Computed values

PBEsol on HSE06 geometries run on baddeleyite-type hafnium oxide, Si incorporated on the Hf sublattice adjacent to Zr incorporated on the Hf sublattice (Si_{Hf}–Zr_{Hf}), charge +1, spin 1/2, about C1 symmetry, nucleus: Hf with 7 O at 2.02 to 2.39 Å, 2.07 Å from the atom with the most spin (remark: the isotropic part lacks core polarization) finished: isotropic ¹⁷⁷Hf hyperfine coupling a = -15.6 MHz, axial ¹⁷⁷Hf hyperfine coupling b (A∥ = a + 2b) = -0.63 MHz